DFT results

Compound & Space group & Functional & Cell volume per atom [Å^3/atom] \\
\hline
WOsPt & Pnma, No. 62 & DFT (r2SCAN) & 15.0 \\
Ge$_3$SiO$_8$ & Cmmm, No. 65 & DFT (r2SCAN) & 8.9 \\
Sc$_2$ZrAs$_2$Se$_2$ & P2/c, No. 13 & r2SCAN+rVV10 & 22.8 \\
NbBeB & Pmma & DFT (r2SCAN) & 10.1 \\